Computed values

r2SCAN+rVV10 run on Si2N2IBr in C2, monoclinic finished: formation energy = -1.0 eV/atom
a symmetry test for piezoelectricity run on alpha-sodium metavanadate finished: largest harvesting figure e31,f²/ε = 0.0 GPa, hydrostatic piezoelectric coefficient = 0.0 pC/N, largest piezoelectric shear coefficient = 0.0 pC/N, largest coupling of a shear thickness vibration = 0.0 %
r2SCAN+rVV10 run on Bi2S3 in P-3m1 finished: lowest optical vibration at Γ = 42 cm⁻¹, highest vibration at Γ, with the longitudinal shift = 271 cm⁻¹, mean frequency of the polar vibrations = 109 cm⁻¹
the Bethe-Salpeter equation (on r2SCAN's bands) run on WY6O12 in R-3, rhombohedral, gap: G0W0 finished: binding energy of the lowest singlet exciton by the Bethe-Salpeter equation = 1.118 eV, height of the first bright exciton above the lowest singlet = 517 meV, separation of the lowest singlet from the first that isn't dark = 309 meV, total oscillator strength of the first bright exciton = 0.16 per nm³, best-polarised oscillator strength of the first bright exciton = 0.2 per nm³, height of the lowest singlet exciton above the lowest triplet = 214.4 meV
r2SCAN run on Th2NiC2 in I4/mmm finished: lowest plasma frequency of any direction = 2.21 eV, highest plasma frequency of any direction = 2.77 eV, root-mean-square Fermi velocity = 3.89 10⁵ m/s, resistivity times mean free path = 35.4 10⁻¹⁶ Ω m², resistivity times mean free path, along the best axis = 27.3 10⁻¹⁶ Ω m², resistivity times mean free path, along the worst axis = 41.5 10⁻¹⁶ Ω m²
r2SCAN+rVV10 run on Al3Tc2 in P-3m1, trigonal finished: volume = 16 Å³/atom
r2SCAN run on NiFeP2S2 in P21/c finished: density = 4.99 g/cm³, energy above competing phases = 89 meV/atom, cohesive energy = 4.05 eV/atom
r2SCAN run on calcium tellurite in Pnma, orthorhombic finished: hole mass in the heaviest direction = 9.51 mₑ, holes' distance to the next band at their edge = 0.17 eV, electrons' least distance to the next band, among the states near their edge = 0.00 eV, holes' least distance to the next band, among the states near their edge = 0.00 eV, distance from the electrons' edge to the other spin's = 0.00 eV, distance from the holes' edge to the other spin's = 0.00 eV